crystal; system; theory; remark; result
pair of neutral Fe and Y atoms in vacuum; lowest electronic state found, head-on collision, by centre-of-mass energy; scalar-relativistic ωB97M-V; not checked against measurements; "minimum internuclear distance at a collision energy of 1 eV 1.750 angstrom; minimum internuclear distance at a collision energy of 3 eV 1.616 angstrom; minimum internuclear distance at a collision energy of 10 eV 1.418 angstrom; minimum internuclear distance at a collision energy of 30 eV 1.227 angstrom; minimum internuclear distance at a collision energy of 100 eV 0.998 angstrom; minimum internuclear distance at a collision energy of 300 eV 0.797 angstrom"
pair of neutral H and N atoms in vacuum; lowest electronic state found, head-on collision, by centre-of-mass energy; scalar-relativistic CCSD(T); not checked against measurements; minimum internuclear distance at a collision energy of 1000 eV 0.0700 angstrom
pair of neutral Na and I atoms in vacuum; lowest electronic state found, head-on collision, by centre-of-mass energy; scalar-relativistic CCSD(T); not checked against measurements; "minimum internuclear distance at a collision energy of 1 eV 1.912 angstrom; minimum internuclear distance at a collision energy of 3 eV 1.809 angstrom; minimum internuclear distance at a collision energy of 10 eV 1.587 angstrom; minimum internuclear distance at a collision energy of 30 eV 1.298 angstrom; minimum internuclear distance at a collision energy of 100 eV 1.001 angstrom; minimum internuclear distance at a collision energy of 300 eV 0.767 angstrom"
pair of neutral Ca and Cs atoms in vacuum; lowest electronic state found, head-on collision, by centre-of-mass energy; scalar-relativistic CCSD(T); not checked against measurements; minimum internuclear distance at a collision energy of 3000 eV 0.4212 angstrom
an isolated pair of neutral N and Cs atoms; lowest electronic state found, head-on collision, by centre-of-mass energy; scalar-relativistic PBE0; not checked against measurements; "minimum internuclear distance at a collision energy of 1 eV 1.745 angstrom; minimum internuclear distance at a collision energy of 3 eV 1.571 angstrom; minimum internuclear distance at a collision energy of 10 eV 1.368 angstrom; minimum internuclear distance at a collision energy of 30 eV 1.164 angstrom; minimum internuclear distance at a collision energy of 100 eV 0.922 angstrom; minimum internuclear distance at a collision energy of 300 eV 0.682 angstrom"
pair of neutral Mg and Bi atoms in vacuum; lowest electronic state found, head-on collision, by centre-of-mass energy; scalar-relativistic LDA; "not checked against measurements; lacks spin-orbit coupling, which matters here"; "minimum internuclear distance at a collision energy of 1 eV 2.069 angstrom; minimum internuclear distance at a collision energy of 3 eV 1.911 angstrom; minimum internuclear distance at a collision energy of 10 eV 1.647 angstrom; minimum internuclear distance at a collision energy of 30 eV 1.359 angstrom; minimum internuclear distance at a collision energy of 100 eV 1.058 angstrom"
pair of neutral Ga and In atoms in vacuum; lowest electronic state found, head-on collision, by centre-of-mass energy; scalar-relativistic ωB97M-V; not checked against measurements; "minimum internuclear distance at a collision energy of 1000 eV 0.634 angstrom; minimum internuclear distance at a collision energy of 3000 eV 0.4571 angstrom"
pair of neutral Cd and In atoms in vacuum; lowest electronic state found, head-on collision, by centre-of-mass energy; scalar-relativistic PBE0; not checked against measurements; "minimum internuclear distance at a collision energy of 1000 eV 0.717 angstrom; minimum internuclear distance at a collision energy of 3000 eV 0.519 angstrom"